The Zr_In defect (site 2 of 3) in ordered Ga₀.₅In₁.₅O₃ (#146) (on 1 of 12 sublattice sites) was studied in PET-OMat-S (machine-learned potential), where its ΔE_sub equals -4.7 eV.

The Ti_Hf defect in ordered Hf₀.₂₅Zr₀.₇₅C (#65) ((110)-oriented, in-plane biaxial strain of -2.4%, 1 of 4 sites doped) was studied in PET-OMat-S (machine-learned potential), where its ΔE_sub equals 0.5 eV.

Within DFT (r2SCAN), the Fe_Re defect in BRe₂ (#140) (on 1 of 16 sublattice sites) (remark: doubtful: it includes the strain energy of another functional's geometry) is found to have a ΔE_sub of 0.5 eV.

Within DFT (PBE), the As_Se defect in rocksalt SeSr (on 1 of 16 sublattice sites) (remark: doubtful: it includes the strain energy of another functional's geometry) is found to have a ΔE_sub of 3.0 eV.